{"formula": "N₆Nb₇Pt₂", "sg": "No. 160", "xc": "r²SCAN", "net magnetization [Bohr magnetons per atom]": 0.0}
{"formula": "Cs2P2S6", "sg": "Immm", "xc": "r²SCAN", "net magnetization [Bohr magnetons per atom]": 0.0}
{"formula": "Rh2FeGa", "sg": "P21", "xc": "r²SCAN", "net magnetization [Bohr magnetons per atom]": 1.1}
{"formula": "Li₁₃N₂₈W₁₅", "sg": "No. 12", "xc": "r²SCAN", "net magnetization [Bohr magnetons per atom]": 0.0}
{"formula": "AlAs₂AuIn₂Te₂", "sg": "No. 115", "xc": "r2SCAN+rVV10", "net magnetization [Bohr magnetons per atom]": 0.0}
{"formula": "BiSbSnSrTh₂", "sg": "No. 156", "xc": "r2SCAN+rVV10", "net magnetization [Bohr magnetons per atom]": 0.0}
{"formula": "Sn", "sg": "Cmcm", "xc": "r2SCAN+rVV10", "net magnetization [Bohr magnetons per atom]": 0.0}
{"formula": "RhSn10Ge4SbO32", "sg": "Cm", "xc": "HSE06", "net magnetization [Bohr magnetons per atom]": 0.0}
{"formula": "Cu₂NiSn₃", "sg": "No. 193", "xc": "r²SCAN", "net magnetization [Bohr magnetons per atom]": 0.0}
{"formula": "GeO₄Sn", "sg": "No. 113", "xc": "r²SCAN", "net magnetization [Bohr magnetons per atom]": 0.0}
{"formula": "Sr15AcBiHf15O48", "sg": "P1", "xc": "r2SCAN0", "net magnetization [Bohr magnetons per atom]": 0.0}
{"formula": "C₃HfWZr", "sg": "No. 186", "xc": "r²SCAN", "net magnetization [Bohr magnetons per atom]": 0.0}
{"formula": "As₁₇Ni₂₀Te₈", "sg": "No. 164", "xc": "r²SCAN", "net magnetization [Bohr magnetons per atom]": 0.0}
{"formula": "kotulskite (PdTe)", "sg": "No. 194", "xc": "r²SCAN", "net magnetization [Bohr magnetons per atom]": 0.0}
{"formula": "B3S4Br", "sg": "P3121", "xc": "r²SCAN", "net magnetization [Bohr magnetons per atom]": 0.0}
{"formula": "Ba2Sn3O8", "sg": "C2/m", "xc": "r²SCAN", "net magnetization [Bohr magnetons per atom]": 0.0}